Simulation summary

rev-vdW-DF2 with spin-orbit coupling run on H-phase MoTe2 monolayer supported on a polar CuGaP2Se6 monolayer, √3×√3 on 1×1 cells, rotated by 30°, the polar layer strained to fit, the polar layer's dipole towards H-MoTe2, which lies on its side with the Cu (remark: not checked against measurements; the polarity is only the starting one, as the polar layer doesn't keep both) finished: valence band offset (H-MoTe2's edge minus the polar layer's) = 0.011 eV, valence band edge of H-MoTe2 relative to the vacuum below the polar layer = -4.944 eV, conduction band offset (H-MoTe2's edge minus the polar layer's) = 0.462 eV, conduction band edge of H-MoTe2 relative to the vacuum below the polar layer = -3.916 eV
HSE06 on r2SCAN+rVV10 geometries run on GaSe(1L)/Al2Se3(1L) stack (polar Al2Se3, α-In2Se3 prototype), 1×1 on 1×1 cells, the polar layer strained to fit, the polar layer's dipole away from GaSe, which lies on its sixfold side (remark: not checked against measurements) finished: valence band offset (VBO) of GaSe measured upward from the polar layer's valence band edge = 0.913 eV, EV − E_vac for GaSe (E_vac taken beneath the polar layer) = -4.261 eV